DFT results

Within r2SCAN+D4, ordered GaAs$_{0.5}$Sb$_{0.5}$ (space group #8) ([100] axis strained uniaxially by +1.5%) is found to have a strain energy of 2.080 meV atom⁻¹ and an applied uniaxial stress (σ > 0 for tension) of 1.744 GPa.
Within r2SCAN+D3(BJ), HfTiSe4 (space group C2/m) is found to have a unit cell dimension a of 6.329 Å, a unit-cell edge length b of 3.658 Å, a c lattice constant of 12.22 Å, a theoretical density of 6.366 g/cm3, an average nearest-neighbor distance of 2.609 Å and an average bond length from Ti to its 6 closest atoms of 2.573 Å.
Within PET-OMat-S (machine-learned potential), AlGa$_{5}$N$_{2}$Sb$_{4}$ (space group #156) is found to have an average volume per atom of 23.7 Å3/atom.
Within DFT-r2SCAN, BrLaO$_{2}$Pb (space group #107) (remark: without LO-TO splitting) is found to have a highest-frequency Γ mode without LO–TO splitting of 433 cm⁻¹.
IrTaZn (space group #44) was studied in DFT-PBEsol (remark: without LO-TO splitting), where its highest-frequency Γ mode without LO–TO splitting equals 229 cm⁻¹.
CaCuPtSi$_{2}$ (space group #119) (+1.2% biaxial strain parallel to (001)) was studied in HSEsol (remark: without LO-TO splitting), where its highest-frequency Γ mode without LO–TO splitting equals 403 cm⁻¹.
Within vdW-DF3-opt2, Y2In2GaN5 (space group R-3m) is found to have a computed E$_{gap}$ of 1.24 eV.
Within MS2, ordered Sn$_{0.125}$Ge$_{0.25}$Si$_{0.625}$ (space group #160) is found to have a computed E$_{gap}$ of 0.40 eV.
Within DFT-HSE06, AgMg$_{2}$Pt (space group #123) is found to have an average volume per atom of 17.0 Å3/atom.
Cu$_{2}$O$_{3}$Pb (space group #65) was studied in DFT-PBEsol, where its average DOS within approximately ±0.2 eV of the Fermi level equals 0.330 states/eV per atom, its Hill-averaged shear modulus G$_{H}$ equals 38.23 GPa, its Young's modulus E in the Hill approximation equals 102.5 GPa, its isotropic Poisson ratio (VRH) equals 0.341, its aggregate compressional wave velocity V$_{P}$ equals 4.493 km s⁻¹ and its transverse elastic wave velocity in the polycrystal equals 2.207 km s⁻¹.
Pb$_{4}$Se$_{2}$SnTe$_{3}$ (space group #160) was studied in DFT-PBEsol, where its Hill-averaged shear modulus G$_{H}$ equals 28.96 GPa, its Young's modulus E in the Hill approximation equals 72.48 GPa, its C$_{11}$ equals 85.83 GPa, its C$_{12}$ equals 22.77 GPa and its C$_{13}$ equals 37.56 GPa.
Within DFT-HSE06, iridium ([111] axis strained uniaxially by -2.25%) is found to have an average DOS within approximately ±0.2 eV of the Fermi level of 0.707 states/eV per atom and an average band velocity magnitude at E$_{F}$ of 9.660 10⁵ m/s.
Within DFT-r2SCAN, CaGeMg (space group #216) is found to have a theoretical density of 2.949 g/cm3, an average nearest-neighbor distance of 2.926 Å, a unit cell dimension a of 6.758 Å and a mean Ge-site bond distance (CN = 8) of 2.926 Å.
Within DFT-r2SCAN, Ba$_{2}$Nb$_{2}$O$_{7}$ (space group #12) is found to have a harmonic mean of the directional hole effective masses of 2.732 m_0.
Within DFT-PBEsol, Be$_{2}$SSe$_{3}$TeZn$_{3}$ (space group #8) is found to have a lowest zone-center optical phonon frequency (negative if imaginary) of 63.61 cm⁻¹, a relative permittivity ε$_{r}$ (electronic contribution, averaged over directions) of 7.000 and a mean long-wavelength refractive index of 2.646.
Within DFT-PBEsol, Al$_{2}$AsGa$_{2}$In$_{2}$Sb$_{5}$ (space group #1) is found to have an average volume per atom of 29.5 Å3/atom.